Calculated properties

harmonic transition-state theory on RPBE//rev-vdW-DF2 gives the elementary step RuO₄* → RuO₃* + O* on H-covered Ru(0001) with 11.8 preadsorbed H atoms per nm² (slab cell with a surface area of 1.02 nm²) (remark: may be too fast, as any rise to the separated fragments isn't counted) a log10 of the reactive sticking probability at 300 °C, assuming no blocking by the layer of 0.0.

harmonic transition-state theory on RPBE//rev-vdW-DF2 predicts that the elementary step MoO₂Br₂* → MoO₂Br* + Br* on C₂H₅-covered Mo(110) with 3.6 preadsorbed C₂H₅ per nm² (slab cell with a surface area of 1.12 nm²) (remark: the barrier may be too high, as the path starts above the reactants' lowest state; the saddle has no imaginary mode on a rigid slab; the layer rearranges into a higher form than its reference, and a lower one may exist; may be too fast, as any rise to the separated fragments isn't counted) has a log10 of the reactive sticking probability at 300 °C, assuming no blocking by the layer of 0.0.